Relaxed structures from a DFT study of these cases:
- a 2-atom W cluster on bare monoclinic ZrO2(-111)
- a single W adatom on bare monoclinic ZrO2(-111)
- a 3-atom W cluster on bare monoclinic ZrO2(-111)
- a 4-atom W cluster on bare monoclinic ZrO2(-111)
- a 5-atom W cluster on bare monoclinic ZrO2(-111)
- a 6-atom W cluster on bare monoclinic ZrO2(-111)

They can include metastable forms and reference structures, such as a clean host or a free molecule. Learned potentials proposed many of the starting structures, and made any amorphous part.

A slab (O72WZr36), relaxed in r2SCAN+rVV10 with the first 36 atoms held:
109
Lattice="11.9703 0 0 -4.9808 11.1149 0 0 0 27.3" pbc="T T F"
O 8.003 3.232 2
O 2.352 6.937 2
O -3.298 10.642 2
O 10.682 0.442 2.446
O 5.032 4.147 2.446
O -0.619 7.852 2.446
O 4.436 0.532 2.537
O -1.214 4.237 2.537
O 5.106 7.942 2.537
O 8.232 0.659 2.926
Zr 9.528 2.347 2.899
O 2.582 4.364 2.926
Zr 3.877 6.052 2.899
O -3.069 8.069 2.926
Zr -1.773 9.757 2.899
O 1.8 2.027 3.142
O 8.12 5.732 3.142
O 2.47 9.437 3.142
Zr 3.832 2.599 3.155
Zr -1.819 6.304 3.155
Zr 4.501 10.009 3.155
Zr 6.307 0.128 3.431
Zr 0.589 0.353 3.428
Zr 0.657 3.833 3.431
Zr 6.909 4.058 3.428
Zr 6.976 7.538 3.431
Zr 1.258 7.762 3.428
O 5.876 2.143 3.948
O 0.226 5.848 3.948
O 6.546 9.553 3.948
O -0.562 2.257 4.149
O 5.758 5.962 4.149
O 0.108 9.667 4.149
O 8.593 3.098 4.498
O 2.943 6.803 4.498
O -2.708 10.508 4.498
O 3.789 2.982 5.133
O -1.881 6.671 5.146
O 4.453 10.4 5.127
O 6.705 0.217 5.511
O 1.046 3.927 5.504
O 7.369 7.619 5.515
O 0.24 0.314 5.738
O 6.569 4.028 5.731
O 0.91 7.714 5.741
Zr 5.55 2.067 6.039
Zr -0.12 5.781 6.045
O 4.909 7.874 6.137
Zr 6.214 9.488 6.066
O 4.259 0.475 6.169
O -1.404 4.179 6.168
Zr -0.276 2.298 6.301
Zr 6.038 6.02 6.287
Zr 0.394 9.714 6.29
Zr 8.619 3.631 6.505
Zr 2.97 7.322 6.506
Zr -2.687 11.008 6.502
O 4.094 5.437 6.634
O -1.55 9.132 6.609
O 9.761 1.733 6.667
Zr 2.806 3.846 6.739
Zr 8.472 0.115 6.758
Zr -2.857 7.559 6.783
O 1.804 1.906 7.032
O 8.07 5.62 7.106
O 2.448 9.305 7.061
O 7.311 2.01 7.274
O 1.626 5.671 7.298
O -3.992 9.397 7.282
O 4.572 2.935 7.66
O -1.094 6.625 7.695
O 5.165 10.245 7.654
O -0.174 2.952 8.313
O 6.059 6.644 8.319
O 0.449 10.239 8.312
O 8.952 3.69 8.636
O 3.216 7.327 8.629
O -2.261 11.111 8.612
O 8.091 0.084 8.873
O 2.513 3.782 8.869
O -3.175 7.492 8.905
O 0.131 0.289 9.075
Zr 1.577 1.825 9.266
Zr 7.676 2.113 9.341
Zr 2.12 9.252 9.338
Zr 7.769 5.631 9.376
Zr 1.995 5.769 9.362
Zr -3.516 9.583 9.431
Zr 4.556 3.316 9.632
O 6.559 3.945 9.627
O 0.888 7.568 9.635
Zr -1.131 7.024 9.67
Zr 5.137 10.79 9.681
O 5.797 1.579 9.901
Zr -1.235 3.559 9.863
Zr 5.03 7.178 9.943
Zr -0.48 10.969 9.938
O 0.149 5.185 10.032
O -1.59 9.062 10.216
O 9.491 1.771 10.27
O 3.912 5.439 10.296
O 4.06 9.077 10.268
O 3.391 1.812 10.365
O -2.335 5.455 10.362
O 6.692 9.46 10.496
O 6.665 6.485 10.799
O 1.087 10.086 10.795
O 0.177 2.289 10.885
W 0.304 0.337 11.133

A slab (O72WZr36, net moment 2 μB), relaxed in r2SCAN+rVV10 with the first 36 atoms held:
109
Lattice="11.9703 0 0 -4.9808 11.1149 0 0 0 27.3" pbc="T T F"
O 8.003 3.232 2
O 2.352 6.937 2
O -3.298 10.642 2
O 10.682 0.442 2.446
O 5.032 4.147 2.446
O -0.619 7.852 2.446
O 4.436 0.532 2.537
O -1.214 4.237 2.537
O 5.106 7.942 2.537
O 8.232 0.659 2.926
Zr 9.528 2.347 2.899
O 2.582 4.364 2.926
Zr 3.877 6.052 2.899
O -3.069 8.069 2.926
Zr -1.773 9.757 2.899
O 1.8 2.027 3.142
O 8.12 5.732 3.142
O 2.47 9.437 3.142
Zr 3.832 2.599 3.155
Zr -1.819 6.304 3.155
Zr 4.501 10.009 3.155
Zr 6.307 0.128 3.431
Zr 0.589 0.353 3.428
Zr 0.657 3.833 3.431
Zr 6.909 4.058 3.428
Zr 6.976 7.538 3.431
Zr 1.258 7.762 3.428
O 5.876 2.143 3.948
O 0.226 5.848 3.948
O 6.546 9.553 3.948
O -0.562 2.257 4.149
O 5.758 5.962 4.149
O 0.108 9.667 4.149
O 8.593 3.098 4.498
O 2.943 6.803 4.498
O -2.708 10.508 4.498
O 3.769 2.94 5.136
O -1.876 6.654 5.141
O 4.442 10.364 5.138
O 6.686 0.196 5.516
O 1.042 3.924 5.508
O 7.363 7.618 5.511
O 0.243 0.302 5.735
O 6.561 4.011 5.732
O 0.918 7.718 5.735
Zr -0.113 5.772 6.049
Zr 6.204 9.482 6.047
Zr 5.553 2.068 6.059
O -1.396 4.18 6.219
O 4.929 7.879 6.219
O 4.265 0.464 6.272
Zr -0.273 2.295 6.284
Zr 6.045 5.991 6.289
Zr 0.387 9.697 6.31
Zr 8.61 3.596 6.53
Zr 2.972 7.303 6.495
Zr -2.688 11.012 6.51
O 9.746 1.728 6.601
O 4.081 5.435 6.585
O -1.58 9.132 6.582
Zr 8.453 0.15 6.76
Zr 2.801 3.83 6.752
Zr -2.854 7.529 6.76
O 1.782 1.891 7.06
O 8.094 5.59 7.077
O 2.469 9.295 7.082
O 7.3 1.98 7.268
O 1.645 5.697 7.295
O -4.012 9.381 7.295
O 4.566 2.975 7.656
O -1.069 6.674 7.673
O 5.244 10.367 7.663
O -0.243 2.803 8.301
O 6.054 6.46 8.326
O 0.401 10.03 8.367
O 8.906 3.658 8.684
O 3.234 7.358 8.652
O -2.442 11.046 8.657
O 2.458 3.77 8.846
O 8.117 0.031 8.852
O -3.191 7.443 8.858
Zr 2.166 9.188 9.293
Zr 1.413 1.842 9.366
Zr 7.749 5.512 9.381
Zr 2.022 5.776 9.377
Zr -3.654 9.453 9.372
Zr 7.717 2.044 9.451
O 5.703 1.421 9.633
Zr 4.482 3.306 9.645
O 0.224 0.149 9.688
O 6.525 3.834 9.704
Zr -1.143 6.996 9.658
Zr 5.183 10.714 9.651
O 0.101 5.248 9.835
O 0.919 7.596 9.795
Zr -1.183 3.544 9.904
Zr 5.142 7.23 9.928
O 6.421 8.921 9.875
Zr -0.654 10.906 9.89
O 9.685 1.629 10.201
O 3.284 1.768 10.314
O 3.891 5.371 10.268
O -1.773 9.059 10.291
O -2.335 5.466 10.374
O 3.98 9.14 10.356
O 0.356 2.69 10.803
O 6.66 6.357 10.82
O 1.162 10.17 10.921
W 6.197 0.841 11.587

A slab (O72WZr36), relaxed in r2SCAN+rVV10 with the first 36 atoms held:
109
Lattice="11.9703 0 0 -4.9808 11.1149 0 0 0 27.3" pbc="T T F"
O 8.003 3.232 2
O 2.352 6.937 2
O -3.298 10.642 2
O 10.682 0.442 2.446
O 5.032 4.147 2.446
O -0.619 7.852 2.446
O 4.436 0.532 2.537
O -1.214 4.237 2.537
O 5.106 7.942 2.537
O 8.232 0.659 2.926
Zr 9.528 2.347 2.899
O 2.582 4.364 2.926
Zr 3.877 6.052 2.899
O -3.069 8.069 2.926
Zr -1.773 9.757 2.899
O 1.8 2.027 3.142
O 8.12 5.732 3.142
O 2.47 9.437 3.142
Zr 3.832 2.599 3.155
Zr -1.819 6.304 3.155
Zr 4.501 10.009 3.155
Zr 6.307 0.128 3.431
Zr 0.589 0.353 3.428
Zr 0.657 3.833 3.431
Zr 6.909 4.058 3.428
Zr 6.976 7.538 3.431
Zr 1.258 7.762 3.428
O 5.876 2.143 3.948
O 0.226 5.848 3.948
O 6.546 9.553 3.948
O -0.562 2.257 4.149
O 5.758 5.962 4.149
O 0.108 9.667 4.149
O 8.593 3.098 4.498
O 2.943 6.803 4.498
O -2.708 10.508 4.498
O 3.79 2.987 5.134
O -1.879 6.675 5.147
O 4.454 10.404 5.125
O 6.702 0.219 5.511
O 1.048 3.927 5.507
O 7.371 7.62 5.515
O 0.241 0.316 5.741
O 6.568 4.029 5.734
O 0.91 7.715 5.742
Zr 5.551 2.067 6.042
Zr -0.117 5.781 6.047
O 4.908 7.874 6.126
Zr 6.213 9.486 6.069
O 4.254 0.478 6.165
O -1.403 4.179 6.167
Zr -0.276 2.299 6.303
Zr 6.041 6.021 6.289
Zr 0.394 9.715 6.291
Zr 8.62 3.634 6.507
Zr 2.971 7.327 6.508
Zr -2.687 11.007 6.5
O 4.102 5.437 6.645
O -1.548 9.134 6.613
O 9.764 1.733 6.669
Zr 2.808 3.85 6.737
Zr 8.471 0.117 6.755
Zr -2.857 7.559 6.781
O 1.807 1.907 7.037
O 8.076 5.62 7.102
O 2.444 9.308 7.06
O 7.314 2.012 7.273
O 1.634 5.674 7.299
O -3.991 9.396 7.283
O 5.154 10.237 7.646
O 4.568 2.926 7.664
O -1.092 6.622 7.694
O -0.17 2.948 8.321
O 6.078 6.675 8.314
O 0.447 10.259 8.31
O 8.965 3.692 8.637
O 3.229 7.336 8.628
O -2.275 11.111 8.617
O 8.082 0.087 8.871
O 2.511 3.778 8.872
O -3.169 7.496 8.905
O 0.115 0.294 9.084
Zr 1.594 1.819 9.255
Zr 7.682 2.112 9.345
Zr 2.118 9.254 9.341
Zr 7.779 5.631 9.377
Zr 2.012 5.772 9.364
Zr -3.521 9.574 9.435
Zr 4.563 3.327 9.632
O 6.56 3.95 9.587
O 0.892 7.568 9.626
Zr -1.125 7.026 9.669
Zr 5.121 10.771 9.679
O 5.806 1.592 9.93
Zr -1.229 3.559 9.867
Zr 5.061 7.213 9.939
Zr -0.477 10.974 9.94
O 0.16 5.185 10.031
O -1.588 9.063 10.211
O 9.492 1.78 10.278
O 3.932 5.445 10.279
O 4.026 9.081 10.291
O 3.393 1.807 10.356
O -2.326 5.455 10.362
O 6.645 9.389 10.397
O 6.67 6.46 10.801
O 1.079 10.084 10.798
O 0.217 2.296 10.899
W 0.256 0.345 11.133

A slab (O72WZr36), relaxed in r2SCAN+rVV10 with the first 36 atoms held:
109
Lattice="11.9703 0 0 -4.9808 11.1149 0 0 0 27.3" pbc="T T F"
O 8.003 3.232 2
O 2.352 6.937 2
O -3.298 10.642 2
O 10.682 0.442 2.446
O 5.032 4.147 2.446
O -0.619 7.852 2.446
O 4.436 0.532 2.537
O -1.214 4.237 2.537
O 5.106 7.942 2.537
O 8.232 0.659 2.926
Zr 9.528 2.347 2.899
O 2.582 4.364 2.926
Zr 3.877 6.052 2.899
O -3.069 8.069 2.926
Zr -1.773 9.757 2.899
O 1.8 2.027 3.142
O 8.12 5.732 3.142
O 2.47 9.437 3.142
Zr 3.832 2.599 3.155
Zr -1.819 6.304 3.155
Zr 4.501 10.009 3.155
Zr 6.307 0.128 3.431
Zr 0.589 0.353 3.428
Zr 0.657 3.833 3.431
Zr 6.909 4.058 3.428
Zr 6.976 7.538 3.431
Zr 1.258 7.762 3.428
O 5.876 2.143 3.948
O 0.226 5.848 3.948
O 6.546 9.553 3.948
O -0.562 2.257 4.149
O 5.758 5.962 4.149
O 0.108 9.667 4.149
O 8.593 3.098 4.498
O 2.943 6.803 4.498
O -2.708 10.508 4.498
O 3.767 2.985 5.136
O -1.878 6.67 5.137
O 4.454 10.369 5.137
O 6.695 0.206 5.509
O 1.054 3.914 5.512
O 7.36 7.619 5.51
O 0.254 0.315 5.749
O 6.574 4.021 5.73
O 0.903 7.71 5.739
Zr 5.524 2.086 6.046
Zr 6.211 9.473 6.05
Zr -0.095 5.766 6.062
O 4.248 0.471 6.176
O -1.395 4.172 6.178
O 4.907 7.89 6.234
Zr -0.261 2.302 6.295
Zr 6.042 6.001 6.289
Zr 0.391 9.705 6.287
Zr 8.631 3.597 6.495
Zr 2.936 7.287 6.522
Zr -2.679 11.034 6.521
O 9.755 1.716 6.627
O 4.098 5.448 6.619
O -1.561 9.136 6.616
Zr 8.446 0.123 6.738
Zr -2.847 7.544 6.749
Zr 2.809 3.859 6.806
O 1.792 1.919 7.11
O 8.129 5.578 7.082
O 2.445 9.289 7.071
O 7.307 1.987 7.268
O 1.637 5.677 7.306
O -4.009 9.388 7.293
O 4.555 2.941 7.635
O -1.12 6.635 7.668
O 5.237 10.327 7.68
O -0.232 2.867 8.308
O 6.182 6.566 8.276
O 0.422 10.251 8.308
O 8.934 3.664 8.647
O -2.378 11.042 8.637
O 3.223 7.328 8.703
O 8.112 0.077 8.819
O -3.207 7.469 8.874
O 2.541 3.826 8.968
Zr 7.693 2.051 9.345
Zr 7.771 5.482 9.278
Zr 1.453 1.875 9.387
Zr 2.072 9.277 9.368
Zr -3.613 9.496 9.368
O 6.577 3.834 9.504
O 0.23 0.219 9.563
Zr 1.987 5.802 9.566
Zr -1.18 7.023 9.645
O 0.832 7.606 9.59
Zr 5.196 10.804 9.64
Zr 4.558 3.179 9.69
Zr 5.068 7.505 9.707
O 5.816 1.493 9.95
Zr -1.185 3.571 9.908
O 0.034 5.274 9.891
Zr -0.542 10.931 9.929
O 6.497 9.021 10.05
O 9.566 1.675 10.257
O -1.753 9.085 10.279
O 3.971 9.28 10.29
O 3.303 1.653 10.383
O -2.429 5.475 10.372
O 0.329 2.675 10.806
O 0.995 10.043 10.817
O 6.341 6.116 10.886
W 4.583 5.531 11.394
O 2.762 5.621 11.484

A slab (O72WZr36), relaxed in PBEsol with the first 36 atoms held:
109
Lattice="11.9703 0 0 -4.9808 11.1149 0 0 0 27.3" pbc="T T F"
O 8.003 3.232 2
O 2.352 6.937 2
O -3.298 10.642 2
O 10.682 0.442 2.446
O 5.032 4.147 2.446
O -0.619 7.852 2.446
O 4.436 0.532 2.537
O -1.214 4.237 2.537
O 5.106 7.942 2.537
O 8.232 0.659 2.926
Zr 9.528 2.347 2.899
O 2.582 4.364 2.926
Zr 3.877 6.052 2.899
O -3.069 8.069 2.926
Zr -1.773 9.757 2.899
O 1.8 2.027 3.142
O 8.12 5.732 3.142
O 2.47 9.437 3.142
Zr 3.832 2.599 3.155
Zr -1.819 6.304 3.155
Zr 4.501 10.009 3.155
Zr 6.307 0.128 3.431
Zr 0.589 0.353 3.428
Zr 0.657 3.833 3.431
Zr 6.909 4.058 3.428
Zr 6.976 7.538 3.431
Zr 1.258 7.762 3.428
O 5.876 2.143 3.948
O 0.226 5.848 3.948
O 6.546 9.553 3.948
O -0.562 2.257 4.149
O 5.758 5.962 4.149
O 0.108 9.667 4.149
O 8.593 3.098 4.498
O 2.943 6.803 4.498
O -2.708 10.508 4.498
O 3.786 2.972 5.128
O -1.885 6.665 5.141
O 4.45 10.389 5.122
O 6.702 0.215 5.504
O 1.038 3.927 5.498
O 7.363 7.619 5.509
O 0.238 0.311 5.729
O 6.569 4.025 5.722
O 0.909 7.71 5.732
Zr 5.544 2.055 6.027
Zr -0.127 5.772 6.032
O 4.905 7.872 6.144
Zr 6.208 9.481 6.054
O 4.256 0.47 6.162
O -1.411 4.176 6.166
Zr -0.275 2.297 6.289
Zr 6.038 6.016 6.276
Zr 0.395 9.711 6.279
Zr 8.61 3.627 6.498
Zr 2.96 7.316 6.499
Zr -2.695 11.005 6.496
O 9.755 1.734 6.648
O 4.092 5.433 6.618
O -1.55 9.127 6.596
Zr 2.803 3.845 6.73
Zr 8.473 0.118 6.752
Zr -2.859 7.561 6.775
O 1.802 1.903 7.017
O 2.448 9.3 7.049
O 8.064 5.618 7.098
O 7.31 2.005 7.261
O 1.624 5.664 7.281
O -3.992 9.392 7.27
O 4.569 2.933 7.64
O 5.17 10.266 7.636
O -1.1 6.627 7.675
O -0.18 2.938 8.293
O 6.043 6.621 8.306
O 0.454 10.239 8.293
O 8.944 3.685 8.628
O 3.197 7.316 8.619
O -2.249 11.099 8.59
O 8.088 0.076 8.86
O 2.511 3.777 8.851
O -3.184 7.489 8.892
O 0.142 0.269 9.061
Zr 1.573 1.823 9.25
Zr 7.676 2.105 9.322
Zr 1.984 5.76 9.341
Zr 2.12 9.242 9.316
Zr 7.765 5.622 9.359
Zr -3.504 9.589 9.408
Zr 4.555 3.304 9.604
O 6.554 3.936 9.611
Zr -1.14 7.016 9.643
O 0.877 7.56 9.617
Zr 5.14 10.791 9.658
Zr -1.239 3.551 9.838
O 5.799 1.574 9.89
Zr 5.01 7.14 9.918
Zr -0.481 10.964 9.91
O 0.136 5.184 10.009
O 9.495 1.756 10.238
O -1.597 9.064 10.191
O 4.083 9.062 10.216
O 3.396 1.796 10.33
O -2.337 5.45 10.334
O 3.896 5.42 10.275
O 6.721 9.51 10.558
O 6.653 6.478 10.775
O 1.083 10.069 10.767
O 0.161 2.275 10.854
W 0.319 0.327 11.1

A slab (O72WZr36), relaxed in rev-vdW-DF2 with the first 36 atoms held:
109
Lattice="11.9703 0 0 -4.9808 11.1149 0 0 0 27.3" pbc="T T F"
O 8.003 3.232 2
O 2.352 6.937 2
O -3.298 10.642 2
O 10.682 0.442 2.446
O 5.032 4.147 2.446
O -0.619 7.852 2.446
O 4.436 0.532 2.537
O -1.214 4.237 2.537
O 5.106 7.942 2.537
O 8.232 0.659 2.926
Zr 9.528 2.347 2.899
O 2.582 4.364 2.926
Zr 3.877 6.052 2.899
O -3.069 8.069 2.926
Zr -1.773 9.757 2.899
O 1.8 2.027 3.142
O 8.12 5.732 3.142
O 2.47 9.437 3.142
Zr 3.832 2.599 3.155
Zr -1.819 6.304 3.155
Zr 4.501 10.009 3.155
Zr 6.307 0.128 3.431
Zr 0.589 0.353 3.428
Zr 0.657 3.833 3.431
Zr 6.909 4.058 3.428
Zr 6.976 7.538 3.431
Zr 1.258 7.762 3.428
O 5.876 2.143 3.948
O 0.226 5.848 3.948
O 6.546 9.553 3.948
O -0.562 2.257 4.149
O 5.758 5.962 4.149
O 0.108 9.667 4.149
O 8.593 3.098 4.498
O 2.943 6.803 4.498
O -2.708 10.508 4.498
O 3.784 2.983 5.144
O 4.449 10.4 5.136
O -1.886 6.671 5.156
O 6.706 0.22 5.519
O 1.048 3.929 5.515
O 7.371 7.62 5.523
O 6.564 4.026 5.744
O 0.235 0.311 5.752
O 0.906 7.71 5.754
Zr 5.545 2.064 6.049
Zr -0.12 5.778 6.056
O 4.902 7.872 6.146
Zr 6.209 9.484 6.077
O 4.251 0.472 6.177
O -1.409 4.176 6.182
Zr -0.273 2.3 6.315
Zr 6.041 6.021 6.301
Zr 0.396 9.716 6.305
Zr 8.612 3.625 6.521
Zr 2.962 7.315 6.524
Zr -2.694 11.001 6.517
O -1.548 9.125 6.625
O 9.759 1.73 6.681
O 4.1 5.431 6.656
Zr 8.47 0.113 6.776
Zr 2.805 3.84 6.762
Zr -2.858 7.551 6.802
O 1.801 1.901 7.054
O 8.067 5.615 7.125
O 2.445 9.301 7.076
O 7.304 2.006 7.296
O 1.625 5.665 7.322
O -3.998 9.388 7.304
O 4.568 2.918 7.687
O -1.093 6.612 7.72
O 5.163 10.242 7.679
O -0.185 2.931 8.344
O 6.06 6.659 8.348
O 0.445 10.245 8.336
O -2.256 11.1 8.634
O 8.956 3.688 8.665
O 3.22 7.328 8.655
O 8.081 0.08 8.898
O 2.508 3.775 8.901
O -3.177 7.482 8.934
O 0.131 0.258 9.116
Zr 1.566 1.813 9.303
Zr 7.671 2.108 9.371
Zr 7.77 5.624 9.412
Zr 2.001 5.763 9.397
Zr 2.116 9.247 9.368
Zr -3.513 9.575 9.455
O 6.548 3.945 9.635
Zr 4.546 3.312 9.665
Zr -1.135 7.012 9.704
O 0.882 7.562 9.663
Zr 5.125 10.789 9.711
Zr -1.238 3.547 9.907
O 5.798 1.579 9.963
Zr 5.038 7.183 9.98
Zr -0.487 10.964 9.975
O 0.152 5.174 10.08
O 9.484 1.757 10.309
O 3.908 5.431 10.337
O -1.597 9.056 10.261
O 4.053 9.08 10.308
O 3.381 1.796 10.407
O -2.337 5.443 10.413
O 6.687 9.442 10.565
O 6.666 6.47 10.846
O 1.082 10.071 10.836
O 0.17 2.251 10.931
W 0.309 0.291 11.183

A slab (O72W2Zr36), relaxed in r2SCAN+rVV10 with the first 36 atoms held:
110
Lattice="11.9703 0 0 -4.9808 11.1149 0 0 0 27.3" pbc="T T F"
O 8.003 3.232 2
O 2.352 6.937 2
O -3.298 10.642 2
O 10.682 0.442 2.446
O 5.032 4.147 2.446
O -0.619 7.852 2.446
O 4.436 0.532 2.537
O -1.214 4.237 2.537
O 5.106 7.942 2.537
O 8.232 0.659 2.926
Zr 9.528 2.347 2.899
O 2.582 4.364 2.926
Zr 3.877 6.052 2.899
O -3.069 8.069 2.926
Zr -1.773 9.757 2.899
O 1.8 2.027 3.142
O 8.12 5.732 3.142
O 2.47 9.437 3.142
Zr 3.832 2.599 3.155
Zr -1.819 6.304 3.155
Zr 4.501 10.009 3.155
Zr 6.307 0.128 3.431
Zr 0.589 0.353 3.428
Zr 0.657 3.833 3.431
Zr 6.909 4.058 3.428
Zr 6.976 7.538 3.431
Zr 1.258 7.762 3.428
O 5.876 2.143 3.948
O 0.226 5.848 3.948
O 6.546 9.553 3.948
O -0.562 2.257 4.149
O 5.758 5.962 4.149
O 0.108 9.667 4.149
O 8.593 3.098 4.498
O 2.943 6.803 4.498
O -2.708 10.508 4.498
O 3.775 2.97 5.131
O -1.867 6.667 5.134
O 4.437 10.374 5.148
O 6.697 0.202 5.519
O 1.046 3.922 5.51
O 7.363 7.627 5.507
O 0.24 0.305 5.739
O 6.556 4.013 5.743
O 0.921 7.722 5.734
Zr -0.107 5.765 6.045
Zr 6.197 9.49 6.046
Zr 5.554 2.071 6.075
O 4.252 0.467 6.199
O -1.397 4.177 6.197
O 4.921 7.879 6.194
Zr -0.278 2.301 6.297
Zr 6.04 6 6.292
Zr 0.399 9.706 6.287
Zr 8.605 3.575 6.511
Zr 2.97 7.327 6.514
Zr -2.685 11.025 6.507
O 9.746 1.72 6.604
O 4.099 5.436 6.635
O -1.565 9.137 6.593
Zr 2.809 3.823 6.748
Zr -2.841 7.555 6.728
Zr 8.438 0.148 6.8
O 8.116 5.596 7.044
O 1.77 1.893 7.07
O 2.445 9.311 7.104
O 7.302 1.982 7.293
O 1.655 5.701 7.29
O -4.016 9.38 7.293
O 4.508 2.906 7.652
O -1.07 6.664 7.657
O 5.236 10.339 7.688
O -0.248 2.812 8.324
O 6.128 6.557 8.325
O 0.39 10.177 8.323
O 8.966 3.707 8.636
O -2.422 11.026 8.635
O 3.294 7.359 8.656
O -3.166 7.454 8.844
O 8.127 0.054 8.914
O 2.423 3.76 8.873
Zr 7.911 5.524 9.255
Zr 1.393 1.825 9.372
O 6.424 3.946 9.408
Zr 2.029 5.795 9.361
Zr 2.127 9.293 9.402
Zr -3.642 9.454 9.365
Zr 7.789 2.124 9.536
Zr -1.091 7.031 9.634
O 0.228 0.127 9.679
Zr 4.379 3.316 9.666
O 0.929 7.606 9.697
Zr 5.185 10.699 9.671
O 5.7 1.532 9.818
Zr -1.181 3.557 9.95
O 0.13 5.262 9.869
Zr 5.123 7.228 9.889
Zr -0.606 10.891 9.888
O 6.462 8.867 9.965
O 9.76 1.617 10.169
O 3.878 5.398 10.271
O -1.76 9.082 10.282
O 3.274 1.682 10.359
O -2.273 5.538 10.369
O 3.991 9.127 10.385
O 0.373 2.687 10.82
O 1.003 10.143 10.828
O 6.598 6.122 10.895
W 6.707 4.056 11.411
W 6.097 1.861 11.746

A slab (O72W2Zr36), relaxed in r2SCAN+rVV10 with the first 36 atoms held:
110
Lattice="11.9703 0 0 -4.9808 11.1149 0 0 0 27.3" pbc="T T F"
O 8.003 3.232 2
O 2.352 6.937 2
O -3.298 10.642 2
O 10.682 0.442 2.446
O 5.032 4.147 2.446
O -0.619 7.852 2.446
O 4.436 0.532 2.537
O -1.214 4.237 2.537
O 5.106 7.942 2.537
O 8.232 0.659 2.926
Zr 9.528 2.347 2.899
O 2.582 4.364 2.926
Zr 3.877 6.052 2.899
O -3.069 8.069 2.926
Zr -1.773 9.757 2.899
O 1.8 2.027 3.142
O 8.12 5.732 3.142
O 2.47 9.437 3.142
Zr 3.832 2.599 3.155
Zr -1.819 6.304 3.155
Zr 4.501 10.009 3.155
Zr 6.307 0.128 3.431
Zr 0.589 0.353 3.428
Zr 0.657 3.833 3.431
Zr 6.909 4.058 3.428
Zr 6.976 7.538 3.431
Zr 1.258 7.762 3.428
O 5.876 2.143 3.948
O 0.226 5.848 3.948
O 6.546 9.553 3.948
O -0.562 2.257 4.149
O 5.758 5.962 4.149
O 0.108 9.667 4.149
O 8.593 3.098 4.498
O 2.943 6.803 4.498
O -2.708 10.508 4.498
O 3.766 2.935 5.141
O -1.877 6.655 5.142
O 4.437 10.348 5.132
O 6.683 0.208 5.511
O 1.041 3.921 5.512
O 7.359 7.612 5.521
O 0.249 0.305 5.735
O 6.559 4.003 5.74
O 0.909 7.713 5.733
Zr 5.552 2.06 6.053
Zr -0.117 5.776 6.05
Zr 6.185 9.49 6.079
O -1.399 4.186 6.232
O 4.922 7.863 6.227
O 4.256 0.467 6.266
Zr -0.271 2.291 6.284
Zr 6.042 5.988 6.29
Zr 0.383 9.704 6.285
Zr 8.609 3.592 6.524
Zr 2.969 7.303 6.497
Zr -2.694 11.01 6.517
O 9.748 1.74 6.583
O 4.071 5.427 6.588
O -1.575 9.132 6.58
Zr 8.494 0.139 6.769
Zr 2.795 3.824 6.762
Zr -2.859 7.535 6.758
O 1.774 1.886 7.085
O 8.104 5.587 7.074
O 2.429 9.308 7.059
O 7.292 1.968 7.299
O 1.64 5.689 7.305
O -4.005 9.385 7.307
O 4.559 2.973 7.656
O -1.071 6.682 7.679
O 5.241 10.355 7.66
O -0.259 2.786 8.311
O 6.046 6.392 8.335
O 0.353 10.077 8.378
O 3.22 7.378 8.647
O 8.872 3.628 8.671
O -2.43 11.039 8.674
O 8.157 0.018 8.829
O 2.452 3.752 8.873
O -3.205 7.441 8.861
Zr 2.082 9.209 9.247
Zr 1.383 1.827 9.395
Zr 7.635 2.021 9.446
Zr 7.763 5.484 9.358
Zr 2.026 5.785 9.376
Zr -3.658 9.455 9.385
Zr 4.485 3.258 9.637
O 0.214 0.133 9.747
O 5.659 1.466 9.719
O 6.518 3.815 9.732
Zr -1.156 7.028 9.659
O 0.105 5.264 9.844
O 0.898 7.602 9.796
Zr 5.186 10.614 9.846
Zr -1.187 3.609 9.878
O 6.388 8.871 9.861
Zr -0.611 10.968 9.93
Zr 5.149 7.129 9.966
O 9.551 1.801 10.326
O 3.886 5.36 10.28
O -1.783 9.064 10.291
O 3.266 1.729 10.385
O -2.334 5.47 10.357
O 3.935 8.91 10.585
O 0.305 2.698 10.812
O 6.692 6.305 10.83
O 0.934 10.216 11.029
W 2.826 10.181 11.714
W 9.042 0.843 12.065
